Calculated properties

HSE06 gives AgPbSeF (P4/nmm, No. 129) a calculated largest E<sub>g</sub> near the Fermi energy of 1.970 eV and a calculated gap between the highest occupied and lowest unoccupied levels of 1.970 eV.